DFT results

alpha-quartz SiO2 in P3221, interstitial Si, charge +3, spin 1/2, about C1 symmetry, nucleus: O with 3 Si at 1.72 to 1.78 Å, 1.78 Å from the atom with the most spin by DFT-HSE06 (remark: this charge is never the stable one) → ¹⁷O A-tensor eigenvalue of smallest magnitude -50.6 MHz, oxygen-17 hyperfine interaction tensor eigenvalue with the middle absolute value -51.1 MHz, principal component of A(¹⁷O) with the largest absolute value -75.9 MHz, core-polarization contribution to the ¹⁷O isotropic hyperfine coupling constant 5.54 MHz
monoclinic hafnium oxide in P21/c, #14, Hf-site Ni (Ni_Hf), charge -2, spin 1, about C1 symmetry, nucleus: O with 3 Hf at 2.10 to 2.18 Å and 1 Ni at 2.29 Å, 2.29 Å from the atom with the most spin by DFT-HSE06 → ¹⁷O A-tensor eigenvalue of smallest magnitude -8.75 MHz, oxygen-17 hyperfine interaction tensor eigenvalue with the middle absolute value -8.78 MHz, principal component of A(¹⁷O) with the largest absolute value -16.3 MHz, core-polarization contribution to the ¹⁷O isotropic hyperfine coupling constant 1.34 MHz